Calculated properties

amorphous Si₃N₄ with NH₂ and NH surface densities of 4.3 and 4.3 nm⁻², respectively, C atom (in C5HF6O2, which has no bond to the surface; bonded to 3 F and C; one of 2 alike) of reacted hexafluoroacetylacetone (enol) (split into C5HF6O2 (with no bond to the surface) and H (on N)), at a coverage of 0.86/nm²
functional: r2SCAN ΔSCF on r2SCAN+rVV10 geometries
remark: not checked against measurements; one small patch, and a learned potential made the glass; the surface is metastable, as it has a lower form; other products may be lower
C 1s binding energy shift referenced to gas-phase 1,1,1,5,5,5-hexafluoro-2,4-pentanedione (C bonded to 3 F and C), mean over 2 such atoms: -2.85 eV
initial-state part of the C 1s shift (relative to C bonded to 3 F and C in gaseous Hhfac, a mean over 2 such atoms): -1.82 eV
final-state (screening) part of the C 1s shift (relative to C bonded to 3 F and C in gaseous Hhfac, a mean over 2 such atoms): -1.03 eV

reaction WH2Cp2(g) + 1/4 CH3CH(CH3)OH(g) → W(s) + 7/2 CH3CCH(g) + 1/4 CO(g)
functional: r2SCAN+rVV10//rev-vdW-DF2
remark: this method missed its lab check, putting depositions too far uphill
reaction energy (electronic): 5.14 eV
thermodynamic driving force as ΔG of reaction at 200 °C, each gas at 1 bar: 2.61 eV
thermodynamic driving force as ΔG of reaction at 300 °C, each gas at 1 bar: 2.11 eV
thermodynamic driving force as ΔG of reaction at 400 °C, each gas at 1 bar: 1.62 eV

second transition state in the aqueous cleavage of the Si-O bond of Si(CH2CH2CF3)(OH)2-OSiH3 (a cluster model of a low-k film or a silane's monolayer) by HF, 3 further explicit waters, etchant at 1 mol/L, associative path; at this point: H transfer
functional: ωB97M-V/SMD//B3LYP-D4
Wiberg bond index (WBI) for the Si-O bond to the departing group: 0.41
intrinsic atomic orbital partial charge on the central silicon atom: 1.83 e
IAO partial charge of the leaving oxygen atom: -0.92 e

Si dangling bond backed by two O and one Si near the SiO₂/Si(001) interface (model 2), 0.9 Å into the amorphous SiO2 from interface 1, total charge +1, reaction: Si-H → bare Si + H on a nearby anion
functional: r²SCAN
remark: one path at one site in one model; the same calculation in HSE06 missed its lab check
ETS (ref. neutral passivated site + h⁺ at the Si VBM): 2.66 eV
FS energy w.r.t. neutral passivated site + h⁺ at E_VBM(Si): 2.58 eV

V_O near the a-Y₂O₃/a-SiO₂ interface, site in the amorphous SiO₂ film, 4.3 Å off interface 1, CN = 2 (Si)
functional: HSE
remark: one site in one model; not converged with the cell's size; this method missed its lab check; includes rebonding
ΔQ (+2/0): 14.3 amu^½ Å

O at the site of a nitrogen dangling bond with two Si neighbours and one Ga neighbour, near a Si₃N₄–polar Al₀.₂₅Ga₀.₇₅N interface, 1.4 Å inside a-Si₃N₄, from interface 1, the metal face (0001) of Al₀.₂₅Ga₀.₇₅N against Si₃N₄
functional: r²SCAN
remark: one site in one model; one charge is only metastable; its depth differs with its charge; the same calculation in HSE06 missed its lab check
(-1/-2) charge transition level above the VBM of Al₀.₂₅Ga₀.₇₅N: 2.95 eV

amorphous Ga-Zn oxide (Ga:Zn = 5:1), Ga atom (bonded to 4 O; 3.38 Å from the defect) at an O vacancy holding two H (charge +2; as one H on metal and a hydroxyl; the missing O was bonded to 2 Ga and 1 Zn; nearest metals Ga at 1.8 Å, Ga at 2.1 Å, Zn at 2.5 Å, Ga at 2.9 Å and Ga at 3.1 Å)
functional: HSE06 on r2SCAN geometries
remark: such values missed their lab check; a learned potential made the glass; the sign means little, as η is near 1
gallium-71 quadrupolar coupling C_Q: -31.0 MHz

gaseous V(NtBu)Cl3, name: (tert-butylimido)trichlorovanadium
functional: ωB97M-V//ωB97X-D3(BJ)
energy change of the anion on relaxation from the neutral geometry: -0.58 eV

the gas-phase abstraction SiCl(CH3)3 + CH3 → SiCl(CH2)(CH3)2 + CH4
functional: ωB97M-V//ωB97X-D3(BJ)
Eckart transmission coefficient for the highest-energy transition state at 100 °C: 13
Eckart transmission coefficient for the highest-energy transition state at 200 °C: 4.3
Eckart transmission coefficient for the highest-energy transition state at 300 °C: 2.6
Eckart transmission coefficient for the highest-energy transition state at 400 °C: 2

reaction W(CH3)* → W* + CH3* on Si-terminated tetragonal WSi2(112) precovered with 4.8 CH per nm², 1.24 nm² surface supercell
functional: rev-vdW-DF2
remark: this method missed its lab check on clean surfaces' barriers; the surface itself rearranges; only an estimate, as no saddle converged
energy barrier for the surface reaction from the adsorbed initial state: 1.38 eV
change in apparent activation energy relative to the clean surface, both measured from the gas phase: 0.90 eV

AlN(10-10), with one NH2 on each top Al and one H on each top N, etch step *Al + *NH + HF(g) + H2O(g) → *Al-F + *NH-H + H2O(g) (HF splitting its H-F bond over Al and NH, with H2O as the proton's relay), 0.93 nm² cell
functional: RPBE//r2SCAN+rVV10
remark: not checked against measurements; other bonds change too
overall reaction energy (isolated reactants to isolated products): -0.20 eV

OH-covered wurtzite ZnO(0001) with 5.6 bridging OH groups per nm², reaction O-SnI3* + H2O → O-SnI2(OH)* + HI (co-reactant's ligand exchange; following O-H* + SnI4 → O-SnI3* + HI; the grafted Sn is bonded to two O of the surface; one surface proton has also moved), surface cell area 1.08 nm²
functional: ωB97M-V//r2SCAN+rVV10
remark: r2SCAN+rVV10 missed its lab check on barriers; other bonds change too; the barrier may be largely the molecule's release from another site; the polar slab has an unscreened field; the saddle may be that of another motion
activation energy with respect to the adsorbed reactant: 2.88 eV
TS energy vs. separated reactants: 1.57 eV
backward barrier from the adsorbed products: 0.72 eV